triclinic C8H6ClN3O in P-1, no. 2 / r²SCAN+rVV10 / conduction-band density-of-states effective mass: 4.9 m0 / effective density of states for electrons at T = 300 K: 2.8e+20 cm⁻³ / energy distance from the lowest conduction band to the next: 0.09 eV / valence-band hole effective mass: 6.4 m0 / valence-band density-of-states effective mass: 7.7 m0 / effective density of states in the valence band at 300 K: 5.4e+20 cm⁻³
CeNiV2O8 in P-3m1 / r²SCAN+U / conduction-band density-of-states effective mass: 41 m0 / effective density of states for electrons at T = 300 K: 6.7e+21 cm⁻³ / energy offset of the next same-spin conduction band: 0.06 eV / absolute energy difference between the majority- and minority-spin conduction band edges: 0.01 eV / valence-band hole effective mass: 3.3 m0 / valence-band density-of-states effective mass: 3.6 m0
CeAuBr6 in C2/m / r²SCAN+rVV10 / conduction-band density-of-states effective mass: 5.1 m0 / effective density of states for electrons at T = 300 K: 2.9e+20 cm⁻³ / energy offset of the next same-spin conduction band: 0.03 eV / valence-band hole effective mass: 1.8 m0 / valence-band density-of-states effective mass: 3.2 m0 / effective density of states in the valence band at 300 K: 1.5e+20 cm⁻³
orthorhombic Ti2VO4 in Fdd2, no. 43 / r²SCAN+U / conduction-band density-of-states effective mass: 2.1 m0 / effective density of states for electrons at T = 300 K: 7.9e+19 cm⁻³ / energy offset of the next same-spin conduction band: 0.16 eV / absolute energy difference between the majority- and minority-spin conduction band edges: 0.55 eV / valence-band hole effective mass: 3.9 m0 / valence-band density-of-states effective mass: 4.0 m0
PdCrO4 in Cmcm / r2SCAN meta-GGA / conduction-band density-of-states effective mass: 4.6 m0 / effective density of states for electrons at T = 300 K: 2.5e+20 cm⁻³ / energy offset of the next same-spin conduction band: 0.00 eV / valence-band hole effective mass: 2.3 m0 / valence-band density-of-states effective mass: 2.8 m0 / effective density of states in the valence band at 300 K: 1.2e+20 cm⁻³
tetragonal SrZnAsF in P4/nmm, no. 129 / r2SCAN meta-GGA / conduction-band density-of-states effective mass: 0.39 m0 / effective density of states for electrons at T = 300 K: 6.2e+18 cm⁻³ / energy distance from the lowest conduction band to the next: 0.76 eV / valence-band hole effective mass: 0.47 m0 / valence-band density-of-states effective mass: 3.3 m0 / effective density of states in the valence band at 300 K: 1.5e+20 cm⁻³
triclinic Li4FeWTe2O12 in P1, no. 1 / r²SCAN+U / conduction-band density-of-states effective mass: 1.6 m0 / effective density of states for electrons at T = 300 K: 5.1e+19 cm⁻³ / energy offset of the next same-spin conduction band: 0.18 eV / valence-band hole effective mass: 5.7 m0 / valence-band density-of-states effective mass: 5.7 m0 / effective density of states in the valence band at 300 K: 3.5e+20 cm⁻³
trigonal CsMgSbCl6 in P312, no. 149 / r²SCAN+rVV10 / conduction-band density-of-states effective mass: 2.1 m0 / effective density of states for electrons at T = 300 K: 7.7e+19 cm⁻³ / energy distance from the lowest conduction band to the next: 0.15 eV / valence-band hole effective mass: 28 m0 / valence-band density-of-states effective mass: 25 m0 / effective density of states in the valence band at 300 K: 3.1e+21 cm⁻³
CuIrS2 in C2/m / r2SCAN meta-GGA / conduction-band density-of-states effective mass: 1.9 m0 / effective density of states for electrons at T = 300 K: 6.8e+19 cm⁻³ / energy distance from the lowest conduction band to the next: 0.73 eV / valence-band hole effective mass: 0.97 m0 / valence-band density-of-states effective mass: 2.2 m0 / effective density of states in the valence band at 300 K: 8.3e+19 cm⁻³
half-Heusler GdPtSb / r2SCAN meta-GGA / conduction-band density-of-states effective mass: 0.051 m0 / effective density of states for electrons at T = 300 K: 2.9e+17 cm⁻³ / energy offset of the next same-spin conduction band: 0.60 eV / valence-band hole effective mass: 0.26 m0 / valence-band density-of-states effective mass: 0.70 m0 / effective density of states in the valence band at 300 K: 1.5e+19 cm⁻³
KHg(CN)2Cl·H2O in Pnma / r²SCAN+rVV10 / conduction-band density-of-states effective mass: 1.7 m0 / effective density of states for electrons at T = 300 K: 5.6e+19 cm⁻³ / energy distance from the lowest conduction band to the next: 0.00 eV / valence-band hole effective mass: 0.89 m0 / valence-band density-of-states effective mass: 1.6 m0 / effective density of states in the valence band at 300 K: 4.9e+19 cm⁻³
Rb2DyAcSe4 in P2/m / r²SCAN+rVV10 / conduction-band density-of-states effective mass: 0.85 m0 / effective density of states for electrons at T = 300 K: 2e+19 cm⁻³ / energy distance from the lowest conduction band to the next: 0.07 eV / valence-band hole effective mass: 0.93 m0 / valence-band density-of-states effective mass: 1.2 m0 / effective density of states in the valence band at 300 K: 3.5e+19 cm⁻³
rhombohedral Na4Bi3InS8 in R-3m, no. 166 / r2SCAN meta-GGA / conduction-band density-of-states effective mass: 0.35 m0 / effective density of states for electrons at T = 300 K: 5.3e+18 cm⁻³ / energy distance from the lowest conduction band to the next: 0.44 eV / valence-band hole effective mass: 1.9 m0 / valence-band density-of-states effective mass: 7.8 m0 / effective density of states in the valence band at 300 K: 5.5e+20 cm⁻³
monoclinic Sr2FeSbO6 in C2/m, no. 12 / r²SCAN+U / conduction-band density-of-states effective mass: 2.1 m0 / effective density of states for electrons at T = 300 K: 7.4e+19 cm⁻³ / energy offset of the next same-spin conduction band: 0.10 eV / valence-band hole effective mass: 0.97 m0 / valence-band density-of-states effective mass: 2.3 m0 / effective density of states in the valence band at 300 K: 8.5e+19 cm⁻³
tetragonal BaMg2Sb2 in I4/mmm, no. 139 / r²SCAN+rVV10 / conduction-band density-of-states effective mass: 0.60 m0 / effective density of states for electrons at T = 300 K: 1.2e+19 cm⁻³ / energy distance from the lowest conduction band to the next: 0.05 eV / valence-band hole effective mass: 0.46 m0 / valence-band density-of-states effective mass: 1.8 m0 / effective density of states in the valence band at 300 K: 6.1e+19 cm⁻³
CsKNbSe2S in C2/m / r²SCAN+rVV10 / conduction-band density-of-states effective mass: 1.6 m0 / effective density of states for electrons at T = 300 K: 5.2e+19 cm⁻³ / energy distance from the lowest conduction band to the next: 0.43 eV / valence-band hole effective mass: 3.0 m0 / valence-band density-of-states effective mass: 6.5 m0 / effective density of states in the valence band at 300 K: 4.2e+20 cm⁻³
Sr2BiF in Cmce / r²SCAN+rVV10 / conduction-band density-of-states effective mass: 0.17 m0 / effective density of states for electrons at T = 300 K: 1.7e+18 cm⁻³ / energy distance from the lowest conduction band to the next: 0.50 eV / valence-band hole effective mass: 0.32 m0 / valence-band density-of-states effective mass: 0.37 m0 / effective density of states in the valence band at 300 K: 5.7e+18 cm⁻³
monoclinic Ba2Np3S8 in C2/m, no. 12 / r²SCAN+rVV10 / conduction-band density-of-states effective mass: 10 m0 / effective density of states for electrons at T = 300 K: 8e+20 cm⁻³ / energy offset of the next same-spin conduction band: 0.00 eV / absolute energy difference between the majority- and minority-spin conduction band edges: 0.87 eV / valence-band hole effective mass: 8.0 m0 / valence-band density-of-states effective mass: 7.3 m0
Rb2Y2UTe6 in C2/m / r²SCAN+rVV10 / conduction-band density-of-states effective mass: 6.1 m0 / effective density of states for electrons at T = 300 K: 3.8e+20 cm⁻³ / energy offset of the next same-spin conduction band: 0.02 eV / valence-band hole effective mass: 8.9 m0 / valence-band density-of-states effective mass: 9.9 m0 / effective density of states in the valence band at 300 K: 7.8e+20 cm⁻³
rhombohedral CaHf(SO4)3 in R3c, no. 161 / r2SCAN meta-GGA / conduction-band density-of-states effective mass: 9.8 m0 / effective density of states for electrons at T = 300 K: 7.7e+20 cm⁻³ / energy distance from the lowest conduction band to the next: 0.00 eV / valence-band hole effective mass: 14 m0 / valence-band density-of-states effective mass: 15 m0 / effective density of states in the valence band at 300 K: 1.5e+21 cm⁻³
tetragonal rubidium germanide in I41/acd, no. 142 / r2SCAN meta-GGA / conduction-band density-of-states effective mass: 1.1 m0 / effective density of states for electrons at T = 300 K: 2.7e+19 cm⁻³ / energy distance from the lowest conduction band to the next: 0.00 eV / valence-band hole effective mass: 1.1 m0 / valence-band density-of-states effective mass: 0.96 m0 / effective density of states in the valence band at 300 K: 2.3e+19 cm⁻³
SrSnS2 in Pmc21 / r²SCAN+rVV10 / conduction-band density-of-states effective mass: 0.24 m0 / effective density of states for electrons at T = 300 K: 3e+18 cm⁻³ / energy distance from the lowest conduction band to the next: 0.47 eV / valence-band hole effective mass: 0.37 m0 / valence-band density-of-states effective mass: 0.48 m0 / effective density of states in the valence band at 300 K: 8.3e+18 cm⁻³
C30H26F8N4O2 in P-1 / r²SCAN+rVV10 / conduction-band density-of-states effective mass: 12 m0 / effective density of states for electrons at T = 300 K: 1.1e+21 cm⁻³ / energy distance from the lowest conduction band to the next: 0.20 eV / valence-band hole effective mass: 11 m0 / valence-band density-of-states effective mass: 7.8 m0 / effective density of states in the valence band at 300 K: 5.5e+20 cm⁻³
orthorhombic La3BO3N2 in Pnma, no. 62 / r2SCAN meta-GGA / conduction-band density-of-states effective mass: 0.67 m0 / effective density of states for electrons at T = 300 K: 1.4e+19 cm⁻³ / energy distance from the lowest conduction band to the next: 0.51 eV / valence-band hole effective mass: 1.9 m0 / valence-band density-of-states effective mass: 1.8 m0 / effective density of states in the valence band at 300 K: 5.9e+19 cm⁻³